Al9Ni5Li4 (P-3m1) was studied in PBEsol, where its room-temperature resistivity equals 7.9 uOhm cm.